Simulation summary

crystal & symmetry & theory & result \\
\hline
AgCu(NH$_3$)$_4$(SCN)$_3$ & C2/m, #12 & r²SCAN+rVV10 shifted to the HSE06 gap & b-axis refractive index at 589 nm 1.72; index of refraction at 589 nm for light polarized 18° from the c-axis 1.78; real part of the refractive index at 589 nm with the electric field 36° off the a axis 2.01 \\
PrCr4Al8 & I4/mmm & r²SCAN & B$_0$ 95 GPa \\